Calculated properties

We ran r2SCAN on CaNiRuAs2 (space group I-4m2) and found that its nearest-neighbour Ni–As distance is 2.39 angstrom, its nearest-neighbour Ru–As distance is 2.39 angstrom and its nearest-neighbour Ca–As distance is 3.17 angstrom.

We ran r2SCAN on Zr3TiPd2 (space group Cmmm) and found that its nearest-neighbour Zr–Pd distance is 2.78 angstrom and its nearest-neighbour Zr–Ti distance is 2.87 angstrom.